formula, system, method, remark, result
InGaZnO4 in the amorphous phase, "Zn atom (neighbours O at 1.97, 1.99, 2.06 and 2.19 Å; H at 1.68 Å; nearest metal Zn at 2.75 Å; 1.68 Å from the defect) at interstitial H (charge -1; as H on metal; nearest metals Zn at 1.7 Å, Zn at 1.8 Å, In at 2.2 Å, Zn at 2.5 Å and In at 3.2 Å)", LAK on r²SCAN geometries, such values missed their lab check; a learned potential made the glass; usually not the lowest form at this charge, quadrupole coupling C_Q of ⁶⁷Zn 22.9 MHz; field-gradient asymmetry η 0.26
"dehydrated a-SiO2 surface carrying free OH groups (1.4 per nm²) alongside strained, exposed Si atoms", "surface O atom (bonded to Si, and to Mg of the adsorbate; 0.8 Å below the adsorbate-free surface's top heavy atom) beside reacted MgCp2 (split into C5H5Mg (on O) and C5H5 (on Si)), adsorbed at an areal density of 0.69/nm²", r²SCAN+rVV10, "one small patch, and a learned potential made the glass; the surface is metastable, as it has a lower form; other products may be lower", bond length O-Si 1.58 Å; bond length O-Mg (to the adsorbate) 1.83 Å